DFT results

At the r²SCAN+rVV10 level, Ga adatom on free-standing single-layer hexagonal BN with a four-atom vacancy (one N plus its three nearest neighbours) and 6 O-substituted rim atoms (remark: not checked against measurements) shows a ΔE‡ for passage through the sheet, relative to the landing site of 0.37 eV.
According to RPBE on r²SCAN+rVV10 geometries, a single Re atom on free-standing graphene with a three-atom vacancy (remark: not checked against measurements; leaving the opening costs more) has a ΔE‡ for passage through the sheet, relative to the landing site of 0.38 eV.